Computed values

formula, symmetry, system, theory, remark, result
clean β-Si3N4(0001) slab, -, "C atom (in C4H9Si; bonded to 2 H and Si, and to Si of the surface; one of 3 alike) of reacted SiMe4 (split into C4H9Si (on Si) and 3 × H (on N)), coverage 0.67 per nm²", r²SCAN ΔSCF on r²SCAN+rVV10 geometries, "not checked against measurements; the surface is metastable, as it has a lower form; other products may be lower", core-level C 1s binding-energy shift (relative to C bonded to 3 H and Si in gaseous SiMe4) -0.32 eV; initial-state part of the C 1s shift (relative to C bonded to 3 H and Si in gaseous SiMe4) 1.39 eV; final-state (screening) part of the C 1s shift (relative to C bonded to 3 H and Si in gaseous SiMe4) -1.71 eV
"HfO2(-111) (monoclinic, hydroxylated, 2.3 terminal OH nm⁻² + 2.3 bridging OH nm⁻²)", -, "C atom (bonded to 3 H and C; one of 6 alike) of intact adsorbed W(NtBu)2(NMe2)2, coverage 0.57 per nm²", r²SCAN ΔSCF on r²SCAN+rVV10 geometries, "not checked against measurements; at best metastable, as a reacted form is lower", core-level C 1s binding-energy shift (relative to C bonded to 3 H and C in gaseous W(NtBu)2(NMe2)2) 0.11 eV; initial-state part of the C 1s shift (relative to C bonded to 3 H and C in gaseous W(NtBu)2(NMe2)2) 0.76 eV; final-state (screening) part of the C 1s shift (relative to C bonded to 3 H and C in gaseous W(NtBu)2(NMe2)2) -0.65 eV
Si(100)-(2×1) with one NH2 and one H coadsorbed on each dimer in a non-alternating arrangement along the row, -, "C atom (in C4F6; bonded to F and 2 C, and to Si of the surface; one of 2 alike) of reacted hexafluorobutadiene (turned into C4H4F6N2 (with H4N2 from the slab, on Si)), coverage 0.85 per nm²", PBEsol ΔSCF on r²SCAN+rVV10 geometries, not checked against measurements; other products may be lower, core-level shift of C 1s relative to C bonded to 2 C and F in gaseous C4F6 -3.07 eV
α-cristobalite SiO2(101) with 4.9 single silanols per nm², -, "C atom (in C4H8O; bonded to 2 H and 2 C; one of 2 alike) of reacted butanal (turned into C4H9O2 (with OH from the slab, on Si)), coverage 0.61 per nm²", r²SCAN ΔSCF on r²SCAN+rVV10 geometries, not checked against measurements; other products may be lower, "core-level C 1s binding-energy shift (relative to C bonded to 2 H and 2 C in gaseous butanal, a mean over 2 such atoms) -0.87 eV; initial-state part of the C 1s shift (relative to C bonded to 2 H and 2 C in gaseous butanal, a mean over 2 such atoms) -0.13 eV; final-state (screening) part of the C 1s shift (relative to C bonded to 2 H and 2 C in gaseous butanal, a mean over 2 such atoms) -0.74 eV"
clean Cu2O(111), -, "C atom (bonded to 3 H and C) of intact adsorbed EtOH, coverage 0.81 per nm²", r²SCAN ΔSCF on r²SCAN+rVV10 geometries, "not checked against measurements; another termination may be more stable; the surface is metastable, as it has a lower form; includes a rearrangement of the slab", ΔBE(C 1s) relative to the C bonded to 3 H and C in gaseous C2H5OH -0.38 eV; initial-state part of the C 1s shift (relative to C bonded to 3 H and C in gaseous EtOH) 1.28 eV; final-state (screening) part of the C 1s shift (relative to C bonded to 3 H and C in gaseous EtOH) -1.66 eV
clean AlN(10-10), -, "C atom (bonded to 2 H, C and Ga; one of 2 alike) of intact adsorbed GaEt3, coverage 1.08 per nm²", PBEsol ΔSCF on r²SCAN+rVV10 geometries, "not checked against measurements; at best metastable, as a reacted form is lower", "core-level binding-energy shift of C 1s with respect to C bonded to 2 H, C and Ga in GaEt3 vapor -0.68 eV"
2×1-reconstructed Ge(100) slab with both atoms of every dimer singly H-terminated, -, "C atom (in C6H18N3Zr; bonded to 3 H and N; one of 6 alike) of the adsorbed product of the step Ge-H* + Zr(NMe2)4 → Ge-Zr(NMe2)3* + HNMe2, coverage 0.78 per nm²", r²SCAN ΔSCF on r²SCAN+rVV10 geometries, not checked against measurements; the product may have lower forms, "carbon 1s core-level binding-energy shift relative to gas-phase TDMAZ C bonded to 3 H and N, averaged over 8 atoms 0.05 eV; initial-state part of the C 1s shift (relative to C bonded to 3 H and N in gaseous Zr(NMe2)4, a mean over 8 such atoms) 1.08 eV; final-state (screening) component of the C 1s core-level shift relative to C bonded to 3 H and one N neighbour in gaseous tetrakis(dimethylamido)zirconium, averaged over 8 such atoms -1.03 eV"
"clean NiSi(010) (Pnma setting, b the shortest axis)", -, "C atom (bonded to H, 2 C and Ru, and to Ni of the surface) of intact adsorbed RuCp2, coverage 0.89 per nm²", RPBE ΔSCF on r²SCAN+rVV10 geometries, "not checked against measurements; the thin slab distorts; the surface is metastable, as it has a lower form; partly dissociated, with a bond stretched by over 18%", "vacuum-referenced C 1s binding-energy shift (work function of the adsorbate-free surface added) vs. C bonded to H, 2 C and Ru in gas-phase bis(cyclopentadienyl)ruthenium -0.81 eV"
pristine molybdenum (110) substrate, -, "C atom (in C8H20N2Si; bonded to H, N and C, and to 3 Mo of the surface) of reacted SiH2(NEt2)2 (split into C8H21N2Si (on Mo) and H (on Mo)), coverage 0.65 per nm²", r²SCAN ΔSCF on r²SCAN+rVV10 geometries, not checked against measurements; other products may be lower, "core-level C 1s binding-energy shift (relative to C bonded to 2 H, N and C in gaseous SiH2(NEt2)2, after adding the adsorbate-free surface's work function) -1.31 eV; initial-state part of the C 1s shift (relative to C bonded to 2 H, N and C in gaseous SiH2(NEt2)2, after adding the adsorbate-free surface's work function) 2.15 eV; final-state (screening) part of the C 1s shift (relative to C bonded to 2 H, N and C in gaseous SiH2(NEt2)2, after adding the adsorbate-free surface's work function) -3.46 eV"
Ir(111) surface with a 1/4 ML (2×2) oxygen overlayer in fcc hollow sites, -, "C atom (in C9H15Pt; bonded to 3 H and Pt; 4.0 Å above the adsorbate-free surface's top heavy atom; one of 2 alike) of the adsorbed product of the step Pt(MeCp)Me3 → C9H15Pt* + H* (Pt(MeCp)Me3 dissociates at a C-H bond of the ring's methyl), coverage 0.98 per nm²", RPBE ΔSCF on r²SCAN+rVV10 geometries, "not checked against measurements; the product may have lower forms; a charge-transfer final state, so the main line may lie higher", "C 1s BE shift (adsorbate-free surface WF added, ref. C bonded to 3 H and Pt in MeCpPtMe3 gas) 0.20 eV"
hydroxylated anatase TiO2(001) at a terminal OH coverage of 4.7 nm⁻², -, "C atom (bonded to 2 H, N and C; one of 3 alike) of intact adsorbed NEt3, coverage 0.78 per nm²", PBEsol ΔSCF on r²SCAN+rVV10 geometries, "not checked against measurements; the real surface's full reconstruction is left out; at best metastable, as a reacted form is lower", "core-level C 1s binding-energy shift (relative to C bonded to 2 H, N and C in gaseous NEt3) -0.32 eV"
clean Si0.5Ge0.5(100)-p(2×2) with buckled dimers, -, "C atom (bonded to H and 2 C; C-C 1.37 to 1.43 Å) of intact adsorbed Ru(EtCp)2, coverage 0.82 per nm²", r²SCAN ΔSCF on r²SCAN+rVV10 geometries, "not checked against measurements; one random arrangement of the alloy; partly dissociated, with a bond stretched by over 18%; less sure, as electrons probably drifted into a level that the hole pulls down", "core-level C 1s binding-energy shift (relative to C bonded to H, 2 C and Ru in gaseous Ru(EtCp)2, 1.43, 1.43 and 2.18 Å from its heavy neighbours) -0.61 eV; final-state (screening) part of the C 1s shift (relative to C bonded to H, 2 C and Ru in gaseous Ru(EtCp)2, 1.43, 1.43 and 2.18 Å from its heavy neighbours) -1.40 eV"
bare non-crystalline InGaZnO4, -, "C atom (bonded to 3 H and Si; C-Si 1.86 Å; one of 5 alike) of intact adsorbed SiMe3(NHSiMe3), coverage 0.86 per nm²", PBEsol ΔSCF on r²SCAN+rVV10 geometries, "not checked against measurements; one small patch, and a learned potential made the glass; a bond of the surface opens", core-level C 1s binding-energy shift (relative to C bonded to 3 H and Si in gaseous SiMe3(NHSiMe3)) 0.25 eV
bare GaN(10-10), -, "C atom (in C4H10AlO; bonded to 3 H and C; one of 2 alike) of reacted AlMe2(OiPr) (split into C4H10AlO (on Ga and N) and CH3 (on Ga)), coverage 1.01 per nm²", HSE06 ΔSCF on r²SCAN+rVV10 geometries, not checked against measurements; other products may be lower, C 1s CLS (zero at C attached to 3 H and C in gas-phase Me2AlOiPr) -0.61 eV
clean 4H-SiC (11-20), -, "C atom (in C2H6Ga; bonded to 3 H and Ga; one of 2 alike) of reacted GaMe3 (split into C2H6Ga (on C) and CH3 (on Si)), coverage 0.93 per nm²", HSE06 ΔSCF on r²SCAN+rVV10 geometries, not checked against measurements; other products may be lower, C 1s core-electron binding energy shift (ΔCEBE) from C attached to 3 H and one Ga in gaseous Me3Ga -0.59 eV
pristine palladium (111) substrate, -, "C atom (in C6H14NSi; bonded to 3 H and C; one of 4 alike) of reacted SiH3(NiPr2) (split into C6H14NSi (on Pd) and 3 × H (on Pd)), coverage 0.95 per nm²", r²SCAN ΔSCF on r²SCAN+rVV10 geometries, not checked against measurements; other products may be lower; the hole is probably overscreened in this small cell, "C 1s CLS (reference: C bonded to 3 H and C in SiH3(NiPr2) gas, adsorbate-free surface WF added) -0.50 eV; final-state contribution ΔE_final to the C 1s BE shift from C bonded to 3 H and C in gaseous SiH3(NiPr2) (vacuum-referenced by adding the adsorbate-free surface's work function) -1.54 eV"
hydroxylated α-Al2O3(1-102) substrate with 4.1 × 10¹⁴ terminal and 4.1 × 10¹⁴ bridging OH groups per cm², -, "C atom (in CH3; bonded to 3 H, and to Al of the surface) of reacted AlMe3 (split into C2H6Al (on Al and O) and CH3 (on Al)), coverage 0.82 per nm²", r²SCAN ΔSCF on r²SCAN+rVV10 geometries, not checked against measurements; other products may be lower, "C 1s binding energy shift relative to C bonded to 3 H and Al in gas-phase trimethylaluminum -1.94 eV; initial-state C 1s binding-energy shift vs. C bound to 3 H and Al in gas-phase trimethylaluminum -0.80 eV; C 1s CLS final-state contribution (ref. C bonded to 3 H and Al, gaseous TMA) -1.14 eV"
clean MgO(100), -, "C atom (bonded to O and Co; one of 2 alike) of intact adsorbed CoCp(CO)2, coverage 0.71 per nm²", r²SCAN ΔSCF on r²SCAN+rVV10 geometries, "not checked against measurements; less sure, as electrons probably drifted into a level that the hole pulls down", core-level C 1s binding-energy shift (relative to C bonded to O and Co in gaseous CoCp(CO)2) -0.32 eV; final-state (screening) part of the C 1s shift (relative to C bonded to O and Co in gaseous CoCp(CO)2) -1.02 eV
OH-terminated m-ZrO2(-111) (4.5 bridging OH nm⁻²), -, "C atom (in C6H6N; bonded to H and 2 C, and to Zr of the surface) of the adsorbed product of the step OH* + aniline → NHPh* + H2O, coverage 0.75 per nm²", r²SCAN ΔSCF on r²SCAN+rVV10 geometries, not checked against measurements; the product may have lower forms, "core-level C 1s binding-energy shift (relative to C bonded to H and 2 C in gaseous aniline, C-C 1.39 to 1.40 Å) -1.40 eV; initial-state part of the C 1s shift (relative to C bonded to H and 2 C in gaseous aniline, C-C 1.39 to 1.40 Å) -0.05 eV; final-state (screening) part of the C 1s shift (relative to C bonded to H and 2 C in gaseous aniline, C-C 1.39 to 1.40 Å) -1.35 eV"
"TiN(111), with a full layer of NH in the places of the next N", -, "C atom (bonded to 3 H and Al; one of 3 alike) of intact adsorbed AlMe3, coverage 1.08 per nm²", r²SCAN ΔSCF on r²SCAN+rVV10 geometries, not checked against measurements; an idealized termination; the hole is probably overscreened in this small cell, "vacuum-referenced C 1s BE shift (adsorbate-free substrate's work function added) from the vapor-phase AlMe3 value for C with bonds to 3 H and Al -3.31 eV; final-state (screening) part of the C 1s shift (relative to C bonded to 3 H and Al in gaseous AlMe3, after adding the adsorbate-free surface's work function) -1.61 eV"
"Ru(0001), with a quarter layer of O in hcp hollows (2×2)", -, "C atom (in a molecule with no bond to the surface; bonded to 3 H and O) of intact adsorbed SiMe3(OMe), coverage 0.99 per nm²", r²SCAN ΔSCF on r²SCAN+rVV10 geometries, not checked against measurements, "core-level C 1s binding-energy shift (relative to C bonded to 3 H and O in gaseous SiMe3(OMe), after adding the adsorbate-free surface's work function) -0.79 eV; initial-state part of the C 1s shift (relative to C bonded to 3 H and O in gaseous SiMe3(OMe), after adding the adsorbate-free surface's work function) 1.34 eV; final-state (screening) part of the C 1s shift (relative to C bonded to 3 H and O in gaseous SiMe3(OMe), after adding the adsorbate-free surface's work function) -2.13 eV"
amorphous Ta2O5 bearing 4.7 OH groups per square nanometer, -, "C atom (bonded to H, N and C; one of 2 alike) of intact adsorbed pyridine, coverage 0.79 per nm²", PBEsol ΔSCF on r²SCAN+rVV10 geometries, "not checked against measurements; one small patch, and a learned potential made the glass; the surface is metastable, as it has a lower form", "CLS of C 1s relative to C bonded to H, N and C in gaseous pyridine (C5H5N) -0.98 eV"
C, Fd-3m, "Al on C's site next to As on C's site, charge +2, atom: C with 3 C at 1.52 to 1.55 Å and 1 As at 1.83 Å, 1.8 Å from the defect", r²SCAN ΔSCF, such values missed their lab check; one k-point can split like atoms by about 0.3 eV, binding-energy shift of the C 1s photoemission peak from its position in the defect-free material 0.93 eV; initial-state C 1s binding-energy shift with respect to the pristine crystal 1.20 eV; screening contribution to the C 1s binding-energy shift with respect to the pristine crystal -0.27 eV
hydroxylated wurtzite ZnO(0001) (5.6 bridging OH/nm²), -, "C atom (bonded to 3 F and C; one of 2 alike) of intact adsorbed hexafluoroacetylacetone (enol), coverage 0.92 per nm²", PBEsol ΔSCF on r²SCAN+rVV10 geometries, not checked against measurements; the slab has an unscreened polarization field; a bond of the surface opens, "C 1s chemical shift relative to C bonded to 3 F and C in gas-phase Hhfac, mean of 2 such atoms -3.73 eV"
"SiO2/4H-SiC (polar faces, model 2)", -, "C atom (bonded to 1 C at 1.68 Å and 4 Si at 1.79 to 1.92 Å; 2.0 Å from the defect's centre; 1.5 Å into the 4H-SiC from the interface at the Si face (0001) of 4H-SiC) at a C dangling bond (backed by three Si, a C adatom over a second-layer C) with added H (charge +2; 0.5 Å into the amorphous SiO2 from the interface at the Si face (0001) of 4H-SiC) in a stack", HSE06 ΔSCF, atoms' shifts narrowly missed their lab check; one small model of the interface; the defect has rebonded away from its first site, C 1s binding energy shift with respect to the same atom without the defect 3.45 eV